| Compound | Space group | Functional | Remark | ΔEf [eV atom⁻¹] |
|---|---|---|---|---|
| TaWSi4 | Cmmm | MACE-MPA-0 (machine-learned potential) | - | -0.37 |
| Ba2Mg4Pb3Sb | P-4m2, tetragonal | vdW-DF-C09 | doubtful: it includes the strain energy of another functional's geometry | -0.49 |